First-principles data

rev-vdW-DF2 run on the reaction RuO(CH2CHCHCH2)* → Ru(CH2CHCHCH2)* + O* on Ru(10-11) finished: d(Ru–O) at the transition state for the bond being cleaved = 2.35 angstrom, abs(ν_imag) at the TS, rigid slab = 141 cm⁻¹, transition-state net Bader charge of the adsorbate = -0.88 e, ZPE difference between transition state and initial state = -0.02 eV